Task: estimate the PBEsol result for Ir2PtPdSi4 (Pm) (biaxial ε∥ = +1.6%, (001) plane).
Answer: density of electronic states g(E) within roughly 0.2 eV on either side of the Fermi level 0.167 states/eV per atom, strain-induced change in total energy 7.663 meV per atom and mean in-plane stress σ∥ (positive = tensile) 5.295 GPa

Task: estimate the LAK result for Zr2CN (R-3m) (biaxial ε∥ = +1%, (0001) plane).
Answer: density of electronic states g(E) within roughly 0.2 eV on either side of the Fermi level 0.234 states/eV per atom and average Fermi velocity 8.696 10⁵ m/s

Q: What does PBE+D3(BJ) give for K2AgGaH6 (Fm-3m) (at 9 GPa)?
A: The density of electronic states g(E) within roughly 0.2 eV on either side of the Fermi level is 0.088 states/eV per atom.

Task: estimate the PBE result for Cd5S4Se (Immm) (in the Sn5S4Se lattice) (remark: doubtful).
Answer: density of electronic states g(E) within roughly 0.2 eV on either side of the Fermi level 0.094 states/eV per atom

Task: estimate the AM05 result for TiMoRu2 (P4/mmm) (uniaxial [001] strain of +1%).
Answer: density of electronic states g(E) within roughly 0.2 eV on either side of the Fermi level 0.774 states/eV per atom and average Fermi velocity 4.322 10⁵ m/s

Q: What does PBE+D3(BJ) give for Zn2SbBr (P3m1)?
A: The density of electronic states g(E) within roughly 0.2 eV on either side of the Fermi level is 0.159 states/eV per atom and the average Fermi velocity is 3.575 10⁵ m/s.

Task: estimate the r2SCAN+rVV10 result for BaWO3 (Pm-3m).
Answer: density of electronic states g(E) within roughly 0.2 eV on either side of the Fermi level 0.333 states/eV per atom

Task: estimate the PBEsol result for CoNi2Cu2 (R-3m) (-1.5% biaxial strain parallel to (0001), zero out-of-plane strain).
Answer: density of electronic states g(E) within roughly 0.2 eV on either side of the Fermi level 0.934 states/eV per atom, spin polarization P close to the Fermi level -63.38 %, largest on-site spin moment 1.621 μB, strain-induced change in total energy 8.161 meV per atom and mean in-plane stress σ∥ (positive = tensile) -8.298 GPa

Task: estimate the PBEsol result for LaMnPS (P4/nmm).
Answer: density of electronic states g(E) within roughly 0.2 eV on either side of the Fermi level 0.525 states/eV per atom, spin polarization P close to the Fermi level -2.10 % and largest on-site spin moment 1.609 μB

Task: estimate the PBE result for MnSe (P63/mmc) (+3.6% biaxial strain in the (11-20) plane) (remark: not the ground state).
Answer: density of electronic states g(E) within roughly 0.2 eV on either side of the Fermi level 0.665 states/eV per atom, average Fermi velocity 3.958 10⁵ m/s, spin polarization P close to the Fermi level 1.48 % and largest on-site spin moment 3.817 μB

Task: estimate the PBE result for WSe3 (P4/nmm) (remark: doubtful: it relaxed to a cell whose proportions differ from the given one's by over 8%).
Answer: density of electronic states g(E) within roughly 0.2 eV on either side of the Fermi level 0.298 states/eV per atom, c11 66.32 GPa, c12 40.61 GPa, c13 1.30 GPa, c33 3.63 GPa and c44 -0.78 GPa

Task: estimate the PBEsol result for Mo3NbC3Si (Immm).
Answer: density of electronic states g(E) within roughly 0.2 eV on either side of the Fermi level 0.699 states/eV per atom

Task: estimate the PBEsol result for HfZrMo2N4 (Pmm2) (in the HfZrTi2N4 lattice).
Answer: density of electronic states g(E) within roughly 0.2 eV on either side of the Fermi level 0.557 states/eV per atom

Task: estimate the PBEsol result for delta′-Ti2N (I41/amd) (-1% biaxial strain in the (001) plane).
Answer: density of electronic states g(E) within roughly 0.2 eV on either side of the Fermi level 0.397 states/eV per atom, strain-induced change in total energy 3.989 meV per atom and mean in-plane stress σ∥ (positive = tensile) -5.171 GPa

Task: estimate the PBEsol result for SnPbGe2 (Pmn21) (biaxial ε∥ = -2%, (001) plane).
Answer: density of electronic states g(E) within roughly 0.2 eV on either side of the Fermi level 0.116 states/eV per atom, strain-induced change in total energy 5.120 meV per atom and mean in-plane stress σ∥ (positive = tensile) -1.428 GPa

Task: estimate the MS2 result for AgIn (P4/mmm) (biaxial ε∥ = +1%, (110) plane).
Answer: density of electronic states g(E) within roughly 0.2 eV on either side of the Fermi level 0.338 states/eV per atom and average Fermi velocity 12.10 10⁵ m/s